CaPbMo2O8 (I-4) | DFT-PBEsol | second-order elastic constant C13: 52.18 GPa | second-order elastic constant C33: 106.4 GPa | second-order elastic constant C44: 27.79 GPa | Poisson's ratio (Voigt–Reuss–Hill average): 0.324